We ran DFT (PBE) on Sc4Ni3Be3Si2 [Amm2] and found that its shear modulus is 75 GPa and its E-modulus is 187 GPa.
We ran r2SCAN meta-GGA on orthorhombic IrZn<sub>6</sub> [Cmmm] and found that its shear modulus is 62 GPa and its E-modulus is 159 GPa.
When Fe2AsSe3 [C2/m] is calculated with r2SCAN meta-GGA, the shear modulus is 105 GPa and the E-modulus is 247 GPa.
We ran r2SCAN meta-GGA on monoclinic CaGeSiO<sub>5</sub> [C2/c] and found that its shear modulus is 68 GPa and its E-modulus is 179 GPa.
When tetragonal MgIr<sub>2</sub>Ga<sub>4</sub> [P4/mmm] is calculated with r2SCAN meta-GGA, the shear modulus is 47.6 GPa and the E-modulus is 129 GPa.
We ran r2SCAN meta-GGA on rhombohedral YHfZr<sub>2</sub>N<sub>4</sub> [R3m] and found that its shear modulus is 155.2 GPa and its E-modulus is 383 GPa.
When orthorhombic GdNiSi<sub>3</sub> [Cmmm] is calculated with DFT (PBE), the shear modulus is 84 GPa and the E-modulus is 204 GPa.
When orthorhombic CaHg<sub>2</sub>Cl<sub>6</sub> [Pnnm] is calculated with r2SCAN+rVV10, the shear modulus is 8 GPa and the E-modulus is 22 GPa.
When tetragonal GdB<sub>4</sub> [P4/mbm] is calculated with DFT (PBE), the shear modulus is 146 GPa and the E-modulus is 343 GPa. Measurements on it find a Young's modulus of 380 GPa.
When orthorhombic Gd<sub>2</sub>Ru<sub>2</sub>In [Immm] is calculated with r2SCAN meta-GGA, the shear modulus is 33 GPa and the E-modulus is 89 GPa.
We ran r2SCAN meta-GGA on ZrSiS [P4/nmm] and found that its shear modulus is 94 GPa and its E-modulus is 228 GPa.
When rhombohedral CsBiTe<sub>2</sub> [R-3m] is calculated with r2SCAN+rVV10, the shear modulus is 16 GPa and the E-modulus is 40 GPa.